PBEsol ΔSCF on r²SCAN+rVV10 geometries run on Ru(0001), with a quarter layer of O in hcp hollows (2×2), surface Ru atom (bonded to H, O and 9 Ru; 1.2 Å below the adsorbate-free surface's top heavy atom) beside reacted PhSH (split into C6H5S (on O and Ru) and H (on Ru)), coverage 0.99 per nm² (remark: its lab check passed, but had no case like this; other products may be lower) finished: Ru 3d5/2 core-level binding energy (CLBE, Fermi-level reference, aligned to one measured peak) = 280.09 eV, binding energy offset of the ruthenium 3d5/2 photoemission peak from the substrate's own peak = 0.10 eV